DFT results

Within ωB97M-V//r²SCAN+rVV10, the ligand transfer F* + SiCl(CH3)3 → Cl* + SiF(CH3)3, which hands Cl to a top Ga atom (originally bonded to 3 F and 2 O) on fluorinated β-Ga2O3 (010) surface with an F coverage of 11.6 nm⁻² (1.37 nm² surface cell) (remark: not checked against measurements; the surface is metastable, as it has a lower form) is found to have an adsorption energy E_ads prior to reaction, with negative values for exothermic adsorption of -1.03 eV, an energy change of reaction, separated reactants to products after desorption of -0.77 eV, a ΔE from separated reactants to adsorbed products, prior to desorption of -1.72 eV and an E_des of the gaseous product of 0.95 eV. the step Al(CH3)2Cl* → Al(CH3)2* + Cl* on EtCp-precovered NiAl(110) (Al/Ni termination, 3.0 EtCp nm⁻²) (surface cell area 1.64 nm²) was studied in rev-vdW-DF2 (remark: this method missed its lab check on clean surfaces' barriers; it may split as it lands; getting through the layer probably has a higher barrier), where its energy barrier for the surface reaction from the adsorbed initial state equals 1.17 eV. C on Si's site next to Ti on Si's site in β-Si3N4 (space group P63/m) (net spin 1 μB at charge +1 and 0 μB at charge 0, in a metastable form at charge 0) was studied in r²SCAN (remark: from an extrapolated curve; such barriers missed their lab check, and real ones can be far lower), where its classical hole-capture energy barrier from the crossing of the configuration-coordinate curves, initial charge 0 equals 0.01 eV and its Marcus barrier for valence-band hole capture by the 0 charge state equals 0.02 eV. Al on Ga's site next to a vacancy of Ga in InGaZnO4 (space group P2/m) (with its cations ordered, net spin 1 μB at charge -2 and 0 μB at charge -3, in a metastable form at charge -3) was studied in HSE06, where its mass-weighted displacement ΔQ between charge states -2 and -3 equals 4.54 amu^½ Å and its maximum ionic displacement between the -2 and -3 charge states equals 0.34 angstrom. Within r²SCAN+rVV10, the reaction Al-O + H2 → Al-H + H-O of one molecule with one Al-O bond in amorphous Al3O3N (at one 1.74 Å bond picked for a low transition state, with the attacked Al bonded to 3 O and 1 N, and the leaving O to 3 Al at angles of 117° and 126° to the bond) (remark: this method missed its lab check on reaction energies; a learned potential made the glass; other bonds change too; the search is unsure in glasses with a metal; the attacked bond doesn't fully break) is found to have a reaction Gibbs energy at 25 °C and 1 bar partial pressure of each gas of 1.63 eV, a reaction Gibbs energy at 400 °C and 1 bar partial pressure of each gas of 2.14 eV and a reaction Gibbs energy at 900 °C and 1 bar partial pressure of each gas of 2.84 eV. Within r²SCAN+rVV10, a surface Co atom (bonded to 7 Si, and to W of the adsorbate; 0.3 Å below the adsorbate-free surface's top heavy atom) beside reacted WCl6 (split into Cl5W (on Co and Si) and Cl (on Si)) on bare CoSi2(111) slab whose topmost trilayer is Si–Co–Si (adsorbed at an areal density of 0.91/nm²) (remark: other products may be lower) is found to have a distance from Co to its nearest bonded Si neighbour of 2.23 angstrom, a largest bond length d(Co–Si) of 2.57 angstrom and a length of the Co-W bond to the adsorbed species of 2.41 angstrom. TS1 for Ta-O cleavage of TaO(OH)2-OTaO(OH)2 (Ta2O5 cluster model) by aqueous F⁻ (1 further explicit water, etchant at 1 mol/L, a path on which the metal first binds the new group; at this point: Ta-F forms) was studied in B3LYP-D4/C-PCM, where its Ta-O bond distance (bond to the leaving group) equals 1.896 angstrom, its imag. freq. (abs. value) equals 84 cm^-1, its d(Ta–F) of the forming bond equals 3.119 angstrom and its angle between the forming bond and the leaving-group bond equals 78 degrees. The (Be_Si + S_C) complex in 4H-SiC (space group P6_3mc) (4H polytype, charge +1, spin 1/2, on the hexagonal site of Si and the quasi-cubic site of C, about C1 symmetry, nucleus: Si with 4 C at 1.87 to 1.90 Å, 1.87 Å from the atom with the most spin) was studied in PBEsol on HSE06 geometries (remark: the isotropic part lacks core polarization), where its Fermi-contact hyperfine coupling a for silicon-29 equals 12.8 MHz and its anisotropic HF interaction constant b for ²⁹Si (defined by A∥ = a + 2b) equals -1.02 MHz. The (Al_Ga + Ca_Ga) complex in hexagonal GaN (in the q = -1 charge state) was studied in r²SCAN, where its atoms-in-molecules (AIM) charge of one nitrogen atom 3.4 Å from the defect's center equals -1.80 e, its atoms-in-molecules (AIM) charge of one nitrogen atom 3.5 Å from the defect's center equals -1.62 e, its atoms-in-molecules (AIM) charge of one gallium atom 3.6 Å from the defect's center equals 1.60 e, its atoms-in-molecules (AIM) charge of one nitrogen atom 3.7 Å from the defect's center equals -1.67 e, its atoms-in-molecules (AIM) charge of one gallium atom 4.1 Å from the defect's center equals 1.61 e and its average Bader charge of 3 Ga atoms 4.2 Å from the defect center equals 1.61 e. Within r²SCAN, AlAs (space group F-43m) (pure shear stress on the (111) plane in the [-1-12] direction) is found to have a shear component of the Cauchy stress at an imposed shear strain of 21% of 9.37 GPa, a shear component of the Cauchy stress at an imposed shear strain of 24.5% of 10.9 GPa and a shear component of the Cauchy stress at an imposed shear strain of 28% of 12.0 GPa. In on Hf's site next to Si on Hf's site in monoclinic HfO2 (space group P21/c) (charge 0, spin 1/2, about C1 symmetry, nucleus: O with 1 Si at 1.83 Å and 2 Hf at 2.11 Å, 2.48 Å from the atom with the most spin) was studied in HSE06 (remark: a lower, rearranged state exists), where its principal component of A(¹⁷O) with the smallest absolute value equals 0.39 MHz, its ¹⁷O A-tensor eigenvalue of intermediate magnitude equals 0.46 MHz, its ¹⁷O A-tensor eigenvalue of largest magnitude equals -9.07 MHz and its core-polarization contribution to the ¹⁷O isotropic hyperfine coupling constant equals 2.38 MHz. a single Sn adatom at a densely packed step edge of Pt(100) was studied in r²SCAN+rVV10 (remark: this method missed its lab check on metal adatoms; the program warned about an electronic state), where its adatom binding energy at the foot of the step, relative to the free atom (negative if bound) equals -6.127 eV. An In atom (neighbours O at 2.10, 2.13, 2.14, 2.14 and 2.15 Å; nearest metal Zn at 3.07 Å; 4.04 Å from the defect) at an O vacancy with one H 2.6 Å away (charge 0; as H on metal; the missing O was bonded to 3 In and 1 Zn; the metals nearest to the vacant site are In at 1.8 Å, Zn at 1.9 Å, In at 2.2 Å, In at 2.7 Å and In at 3.4 Å) in amorphous indium zinc oxide with an atomic In:Zn ratio of 2:1 was studied in r²SCAN (remark: not checked against measurements; a learned potential made the glass; the structure isn't a minimum in HSE06; it may ionize in a larger cell; this method's Ga and In couplings were 30 to 70% too small in two measured radicals; the isotropic part lacks core polarization; this form is never the stable one in HSE06), where its Fermi contact term for ¹¹⁵In equals 89.4 MHz, its ¹¹⁵In hyperfine coupling tensor principal component (smallest in magnitude) equals 88.9 MHz, its middle eigenvalue of the In-115 hyperfine matrix (ordered by magnitude) equals 89.0 MHz and its ¹¹⁵In hyperfine interaction along the principal axis of strongest coupling equals 90.2 MHz. Within ωB97M-V/SMD//B3LYP-D4, the first transition state in the aqueous cleavage of the Si-O bond of Si(C6H5)(OH)2-OSiH3 (a cluster model of a low-k film or a silane's monolayer) by H3PO4 (3 further explicit waters, etchant at 1 mol/L, associative path; at this point: Si-O forms) is found to have a Si-O WBO (bond to leaving group) of 0.66, an IAO net charge q(Si) of the central atom of 1.80 e, a leaving O atom charge (IAO) of -1.02 e and a Wiberg bond index of the forming Si–O bond of 0.18. The (N_O + Ta_Hf) complex in HfZrO4 (space group Pc) (polar orthorhombic phase, Hf and Zr in alternate (001) planes, charge +1, spin 1/2, on the O site with 2 Hf and 1 Zr at a mean 2.11 Å, about C1 symmetry, nucleus: O with 1 Ta at 2.07 Å, 1 Hf at 2.08 Å and 1 Zr at 2.20 Å, 2.64 Å from the atom with the most spin) was studied in HSE06 (remark: this charge is never the stable one), where its local p-channel spin population (PAW-sphere projection) equals 0.031 electrons. Within HSE06, vacancy-compensated HfO2:La (space group Pca21, 12.5 at.% La on a cation basis, 3.12% of O sites empty, dopants filling neighboring cation planes ⊥ c in turn) (stress-free Hf28La4O62 cell, monodomain, 1 = long axis, 3 = polarization direction with fluorite as the nonpolar reference) (remark: not checked against measurements; the polar phase is strongly distorted) is found to have an elastic constant C44 of 74 GPa, an elastic constant C55 of 67 GPa and an elastic constant C66 of 88 GPa. Within optB88-vdW//rev-vdW-DF2, the reaction Al(CH2CHCH2)(N(CH3)2)2* → Al(N(CH3)2)2* + CH2CHCH2* on Al-terminated Ni2Al3(10-11) (remark: this method puts whole depositions too far uphill) is found to have a reaction energy with each species adsorbed separately of -0.42 eV. InAlP2 (P-4m2) with Mg on 3.12% of the Al sites (3.4×10²⁰ cm⁻³) (ordered alloy, periodic array of neutral dopants, at the undoped r2SCAN lattice, no spin-orbit coupling) was studied in TASK on r²SCAN geometries (remark: the same calculation in HSE06 missed its lab check), where its optical m* (undoped host, RBA, same hole density p) equals 0.580 m₀ and its unscreened plasma energy of the undoped host in the rigid-band approximation at the same hole concentration equals 0.899 eV. An O atom (neighbours Ga at 1.81 Å (which has 4 O), Zn at 1.99 Å (4 O), In at 2.17 Å (5 O); 2.47 Å from the defect) at an O vacancy (charge +2; the missing O was bonded to 2 In, 1 Ga and 1 Zn; nearest metals Zn at 2.3 Å, In at 2.5 Å, In at 2.7 Å, Ga at 2.9 Å and In at 3.1 Å) in amorphous oxide with a metal composition of In:Ga:Zn = 3:1:1 was studied in r²SCAN with a full core hole (remark: such values missed their lab check; a learned potential made the glass), where its chemical shift of the O K absorption edge onset vs. the same atom with the defect absent equals -0.12 eV and its defect-induced shift of the same atom's O K-edge absorption centroid equals -0.10 eV. SiH2Cl2 on hydroxyl-covered α-Al2O3 (1-102) with μ1-OH and bridging OH densities of 4.1 and 4.1 nm⁻², respectively (not dissociated, surface concentration 0.82E14 cm-2) was studied in r²SCAN+rVV10 (remark: at best metastable, as a reacted form is lower in r2SCAN+rVV10), where its min. d(Cl–Al), adsorbate Cl to surface Al equals 2.33 angstrom, its min. d(Si–O), adsorbate Si to surface O equals 1.69 angstrom, its shortest donor-H-to-acceptor distance in O-H···Cl hydrogen bonds from the surface equals 2.35 angstrom, its largest Si-Cl bond length change upon adsorption equals 0.347 angstrom and its largest Si-H bond length change upon adsorption equals -0.018 angstrom. Within r²SCAN, Cu on Ga's site next to interstitial Li in zinc-blende GaAs (space group F-43m) (charge -1, C3v symmetry) is found to have a Li-Cu bond distance at the defect in the 64-site cell with one k-point of 2.397 angstrom and a total spin magnetic moment of 0 μ_B. Within r²SCAN+rVV10, tetragonal (P42/nmc) HfO2 with Mg on 6.25% of the cation sites and W on 6.25% of the cation sites (stress-free, one quasi-random Hf28Mg2W2O64 cell) (remark: the tetragonal cell is distorted, and is tetragonal only on average) is found to have a mean BEC of Mg of 2.31 e, a mean BEC of Hf of 5.24 e, a mean BEC of W of 6.67 e and a mean BEC of O of -2.58 e. The reaction Si-N + H2 → Si-H + H-N of one molecule with one Si-N bond in non-crystalline Hf2Si2O5N2 (one representative 1.69 Å bond, attacked Si coordinated by 2 O and 2 N, leaving N by 3 Si at 120° and 151° to that bond) was studied in rev-vdW-DF2 on r²SCAN+rVV10 geometries (remark: the same calculation in r2SCAN+rVV10 missed its lab check on reaction energies; a learned potential made the glass; other bonds change too; the search is unsure in glasses with a metal; the attacked bond doesn't fully break), where its ΔE_rxn (vs. free molecule + empty glass, negative = favourable) equals 1.28 eV. the reaction of Si(OH)3-NHSi(OH)3 (cluster model of silicon nitride) with HO2⁻ in water that cleaves the Si-N bond of the cluster while leaving the O-O bond of HO2⁻ intact (extra explicit waters: 3, etchant: 1 M, mechanism: associative) was studied in ωB97M-V/SMD//B3LYP-D4 (remark: this method missed its lab check; the change with temperature is unreliable; ωB97M-V's Si-N barriers are far below those from measured etch rates), where its effective activation Gibbs energy at 80 °C (maximum rise above the lowest preceding minimum, reactants included) equals 50.5 kJ/mol and its decadic logarithm of the Eyring–Polanyi rate per bond in s⁻¹ at 80 °C with etchant at 1 mol dm⁻³ equals 5.4. Within r²SCAN, an In atom (bonded to 7 O; to 6 O without the defect; 2.60 Å from the defect) at interstitial H (charge -1; as a hydroxyl; nearest metals In at 2.6 Å, In at 2.7 Å, In at 2.8 Å, In at 2.8 Å and In at 2.9 Å) in amorphous In2O3 (a-In2O3) (remark: not checked against measurements; a learned potential made the glass; metals trap two of the electrons, and in HSE06 such forms are almost never as stable as charge +1; includes a lasting rearrangement of the glass; without the cell's charged background, about 0.2 eV higher per unit of positive charge; with the core hole its sign may differ) is found to have an initial-state In 1s core-level binding energy shift relative to the In average in the defect-free film of -0.01 eV and an initial-state In 1s core-level binding energy shift relative to the same atom in the defect-free structure of 0.06 eV. Within PBEsol ΔSCF on r²SCAN+rVV10 geometries, a Ta atom (in C12H29N3Ta; bonded to 3 N, and to 2 O of the surface) of the adsorbed product of the step O-H* + Ta(NtBu)(NEt2)3 → O-Ta(NtBu)(NEt2)2* + HNEt2 on hexagonal La2O3(0001) hydroxylated to 10.0 OH groups/nm² (adsorbed at an areal density of 0.83/nm²) (remark: its lab check passed, but had no case like this; one of several forms of this termination; the surface is metastable, as it has a lower form; its calibration, in a metal, may not carry over; the product may have lower forms; a little less sure, as it converged slowly; less sure for a transition metal in a compound) is found to have a Ta 4f7/2 binding energy (referenced to the vacuum level of the adsorbate-free surface, calibrated to one measured line) of 27.31 eV. Within r²SCAN ΔSCF on r²SCAN+rVV10 geometries, a surface Ta atom (bonded to 5 N, and to Si of the adsorbate; 0.5 Å below the adsorbate-free surface's top heavy atom) beside reacted SiI4 (split into I2Si (on Ta) and 2 × I (on Ta)) on uncovered, distorted (100) face of TaN in its cubic phase (adsorbed at an areal density of 0.65/nm²) (remark: its lab check passed, but had no case like this; the thin slab distorts; the surface is metastable, as it has a lower form; the slab is probably too thin, so it may be 0.4 eV off; other products may be lower) is found to have a Ta 4f7/2 binding energy shift relative to the substrate peak of -0.44 eV, an initial-state contribution to the Ta 4f7/2 core-level shift relative to the substrate peak of -0.53 eV and a final-state (screening) contribution to the Ta 4f7/2 binding energy shift from the substrate line of 0.09 eV. The band of the antisymmetric Al-N stretch of NH bonded to three Al (2 modes per cell) at the reacting site after the step N-H* + N-Hf(NH2)3* → (N)2Hf(NH2)2* + NH3 (earlier: HfCl4 binds at N-H and loses Cl as HCl, then NH3 replaces the grafted group's Cl with NH2, releasing HCl (three times)) on AlN(10-10) fully covered with Al–NH2 and N–H groups (one adsorbate per top-layer Al or N) (cell area 0.9 nm²) was studied in GGA-PBEsol (remark: not checked against measurements; the product may have lower forms; less sure, as it couples to atoms that were held; rough, from few k-points), where its infrared band strength per cell, summed over the two in-plane axes equals 260 km/mol. One He atom in non-crystalline Sc2O3 (lowest-energy site in one cell, centered 2.1 Å from the nearest atom of the pristine glass, shortest contact He–Sc 2.14 Å) was studied in r²SCAN on r²SCAN+rVV10 geometries (remark: not checked against measurements; a learned potential made the glass), where its ΔE_sol (free gas → dissolved state, negative if exothermic) equals 0.59 eV. Within harmonic transition-state theory on optB88-vdW//rev-vdW-DF2, the reaction MoO2Br2* + SiI3* → MoO2Br* + SiBrI3* on Si-terminated Mo5Si3(110) (remark: the same calculation in rev-vdW-DF2 missed its lab check on barriers; close to its periodic image, so may depend on the cell's size; the barrier may be far too high, as the top wasn't joined to the reactant; no saddle, as the path falls straight to the products) is found to have a log10 k_fwd (s⁻¹ per site, unit coverages) at 200 °C of 9.3, a log10 k_fwd (s⁻¹ per site, unit coverages) at 300 °C of 10.0, a log10 k_fwd (s⁻¹ per site, unit coverages) at 400 °C of 10.6 and a log₁₀(k_−1/s⁻¹), reverse step, per site with θ = 1 for each reacting adsorbate, T = 300 °C of 6.4. Within rev-vdW-DF2, AlCl2 adsorbed on Rh(100) (remark: some starts fell apart, so it may be short-lived) is found to have a total net Bader charge summed over the adsorbate atoms of 0.64 e, an adsorption-induced work function shift Δφ for a surface area of 1.16 nm² per adsorbate of 0.44 eV and a largest harmonic frequency of the adsorbed species of 506 cm^-1. An In atom (bonded to 5 O and 1 H; to 6 O without the defect; 2.36 Å from the defect) at an O vacancy with one H 3.6 Å away (charge -1; as H on metal; the missing O was bonded to 3 In and 1 Ga; the metals nearest to the vacant site are Ga at 1.3 Å, In at 1.7 Å, In at 2.6 Å, In at 2.6 Å and In at 3.7 Å) in amorphous indium gallium oxide with an atomic In:Ga ratio of 3:1 was studied in r²SCAN (remark: such values missed their lab check, which had only other elements; a learned potential made the glass; metals trap two of the electrons, and in HSE06 such forms are almost never as stable as charge +1), where its indium-115 quadrupolar coupling C_Q equals 168 MHz and its η (EFG) equals 0.48.